Calculated properties

| compound | symmetry | case | theory | remark | result |
|---|---|---|---|---|---|
| monoclinic Sc9Hf6As2N10 | Cm | two widely spaced dopants | HSE06 hybrid DFT | doubtful: it includes the strain energy of another functional's geometry | pair binding energy (negative = bound) -0.639 eV |
| tetragonal La-Y-Sc compound La12Y3Sc | P4/mmm | - | DFT (PBEsol) | - | density of states N(E) averaged over approximately EF ± 0.4 eV 1.462 states/eV per atom |
| B11 TiAu | - | Au-site W, 1 out of 16 | optB88-vdW | - | density of states N(E) averaged over approximately EF ± 0.4 eV 0.734 states/eV per atom |
| tetragonal Pd-Au-Ag compound PdAu12Ag3 | P4/mmm | neutral Pd self-interstitial, 32-atom host supercell | DFT (PBEsol) | - | density of states N(E) averaged over approximately EF ± 0.4 eV 0.304 states/eV per atom |
| orthorhombic Ca-Ni compound Ca2Ni | Cmcm | (100) slab, 8.3 Å thick film | r2SCAN meta-GGA | - | density of states N(E) averaged over approximately EF ± 0.2 eV 0.821 states/eV per atom |
| tetragonal Co-Au-Ni compound Co13Au2Ni12 | I4/mmm | two widely spaced dopants | PET-OMat-S (machine-learned potential) | - | pair binding energy (negative = bound) -0.196 eV |
| orthorhombic Hf2ZrN4 (hafnium zirconium nitride) | Cmcm | - | r2SCAN meta-GGA | - | V/N 11.9 A^3/atom |
| trigonal MgCd2S3 (magnesium cadmium sulfide) | P3m1 | Cd-site Al (site 4 of 4), 1 out of 12 | HSE06 hybrid DFT | doubtful: it includes the strain energy of another functional's geometry | substitutional energy 0.29 eV |